Computed values

rVV10 gives LiH₄CoO₄ (P-1) a theoretical smallest direct gap of 1.182 eV.
AM05 predicts that Ge2Si (C2/m) has a volume of 22.0 Å³/atom.
r²SCAN predicts that α-Ta2C (P-3m1) (+2.4% biaxial strain in the (0001) plane, other dimensions held) (remark: doubtful: it includes the strain energy of another functional's geometry) has an energy relative to the unstrained cell of 15.10 meV/atom.
HSE06@PBE gives Al₃GaS₆ (R3) (+1.5% [0001] uniaxial strain) a theoretical smallest direct gap of 2.873 eV.
MACE-MPA-0 (machine-learned potential) gives Li₂Zn₂GaSb (R3m) a volume of 19.5 Å³/atom.
LDA predicts that GeSi2C2Sn (Cm) (+1.5% biaxial strain in the (100) plane) has a volume of 14.9 Å³/atom.
PBEsol gives a free-standing 2D crystal of TaAsCl (+1.6% uniaxial strain along the shortest lattice vector) (remark: doubtful: the cells may differ in a second way, such as a distortion that only some of them made, so their differences needn't come from the stated change) a mean distance to the nearest neighbour of 2.560 Å, a height between the outermost atoms of 3.805 Å, a shortest distance from As to its first shell of neighbours of 2.702 Å, a longest distance from As to its first shell of neighbours of 2.713 Å and a transverse strain in the plane of -2.625 %.
MACE-MPA-0 (machine-learned potential) predicts that CdZn₃S₄ (P3m1) (under uniaxial strain of +2.4% in the [0001] direction, other dimensions fixed) has an energy relative to the unstrained cell of 4.654 meV/atom and a uniaxial stress, positive in tension of 2.827 GPa.